First-principles data

compound & symmetry & case & theory & result & experiment \\
\hline
AsCu3Te4(102) & I-42m & slab: large & the study of adsorption in BEEF-vdW (on RPBE's structures) & standard deviation of the hydrogen adsorption energy over the BEEF-vdW ensemble 0.08 eV; BEEF-vdW ensemble spread in ΔE_ads(CO) 0.14 eV; BEEF-vdW ensemble spread of the difference between the H* and CO* binding energies 0.15 eV & - \\
BaN5O3Ti5Zr & I4/mmm & - & DFT-r2SCAN & magnetic moment per atom 0.00 Bohr magnetons per atom & - \\
Mg2O4Pd & P1 & - & DFT-HSE06 & calculated band gap Eg 2.10 eV & - \\
HNa3OTe & R3m & - & r2SCAN+rVV10 & incompressibility 31 GPa & - \\
In3KSe4Te2Tl2 & I4/mcm & - & the study of doping limits (r2SCAN+rVV10, against HSE06's band edges) & EF − EV at the p-type doping limit -0.47 eV; depth of the n-type pinning level below the bottom of the conduction band 0.22 eV & - \\
CaSi4O9 & C2/m & (100) surface & DFT-r2SCAN & ionisation energy 6.12 eV & - \\
Ge2HfNi4Sc2Si2 & Immm & - & DFT-r2SCAN & mean formation energy of a set of vacancies 2.06 eV & - \\
edgarbaileyite (Hg6O7Si2) & - & - & DFT-r2SCAN & D_calc 8.35 g/cm3; energy relative to the most stable decomposition products 57 meV/atom; atomization energy per atom 3.46 eV/atom & density = 9.13 g/cm³ (edgarbaileyite, X-ray density) \\